Simulation summary

We ran PBEsol on HSE06 geometries on substitutional lanthanum on the zirconium site adjacent to substitutional fluorine on the oxygen site in monoclinic ZrO2 [P2_1/c, no. 14] (charge +1, spin 1/2, on the O site with 3 Zr at a mean 2.09 Å, about C1 symmetry, nucleus: Zr with 7 O at 2.03 to 2.47 Å, 2.06 Å from the atom with the most spin) (remark: a lower, rearranged state exists; the isotropic part is numerically unsure by about 3 MHz; the isotropic part lacks core polarization) and found that its isotropic ⁹¹Zr hyperfine coupling a is 9.11 MHz.

When the reaction O-BCl(OH)* + H2O → O-B(OH)2* + HCl (co-reactant's ligand exchange; following O-H* + BCl3 → O-BCl2* + HCl and then O-BCl2* + H2O → O-BCl(OH)* + HCl; the grafted B is bonded to one O of the surface) on SiO2(101) (α-cristobalite, 4.9 single silanols/nm²) (1.63 nm² cell) is calculated with transition-state theory on HSE06-D3(BJ)//r2SCAN+rVV10 (remark: r2SCAN+rVV10 missed its lab check on barriers), the log10 of the rate of crossing the barrier in s⁻¹ (from the gas at 1 Torr, per free site, 100 °C) is 5.0, the log10 of the rate of crossing the barrier in s⁻¹ (from the gas at 1 Torr, per free site, 200 °C) is 4.2, the log10 of the rate of crossing the barrier in s⁻¹ (from the gas at 1 Torr, per free site, 300 °C) is 3.7, the log10 of the rate of crossing the barrier in s⁻¹ (from the gas at 1 Torr, per free site, 400 °C) is 3.4, the log10 of the rate constant of crossing the barrier in s⁻¹ (from the adsorbed state, 100 °C) is 7.0 and the log10 of the rate constant of crossing the barrier in s⁻¹ (from the adsorbed state, 200 °C) is 8.1.